Formula	Theory	Remark	Result
I4/mmm Gd2BiO2(001) on Fm-3m CaS(100), fit 2	r2SCAN+rVV10	this method failed a lab check: work of separation	work of separation 0.374 J m⁻²
Zr$_{3}$Ge (110) (P4$_{2}$/n) with a Zr (0001) (P6$_{3}$/mmc) overlayer	r2SCAN+rVV10	-	work of separation 3.53 J m⁻²; minimum interfacial distance 2.93 Å; work function difference (film minus the substrate) 0.653 eV
Pnma YF3(010) on P42/mnm GeO2(110)	r2SCAN+rVV10	-	work of separation 0.790 J m⁻²; minimum interfacial distance 1.83 Å; interfacial dipole -1.08 eV
Fm-3m Cu(110) on P4/mmm FeNi(100), fit 3	r2SCAN+rVV10	-	work of separation 4.86 J m⁻²; minimum interfacial distance 2.50 Å; work function difference (film minus the substrate) 0.0732 eV
GaN (11-20) (P6$_{3}$mc) with a HfB$_{2}$ (11-20) (P6/mmm) overlayer	r2SCAN+rVV10	this method failed a lab check: work of separation	work of separation 3.00 J m⁻²
WSe$_{2}$ (0001) (P6$_{3}$/mmc) with a CsAgO (101) (I4/m) overlayer	r2SCAN+rVV10	-	work of separation 0.177 J m⁻²; minimum interfacial distance 3.48 Å; interfacial dipole -1.23 eV
AlF$_{3}$ (10-14) (R-3c) with a ZnF$_{2}$ (110) (P4$_{2}$/mnm) overlayer	r2SCAN+rVV10	-	work of separation 1.46 J m⁻²; minimum interfacial distance 1.76 Å; interfacial dipole -2.44 eV
ZnSiN$_{2}$ (120) (Pna2$_{1}$) with a TaN (10-10) (P-62m) overlayer, fit 2	r2SCAN+rVV10	this method failed a lab check: work of separation	work of separation 4.75 J m⁻²